Computed values

## trigonal Ir2Sr3BaO9 (P-3m1)
MACE-MPA-0 (machine-learned potential) results
remark: doubtful: the cell and its end members may not have kept one structure
mixing energy relative to Ba4Ir2O9 and Sr4Ir2O9 in the P-3m1 structure: 36.86 meV atom⁻¹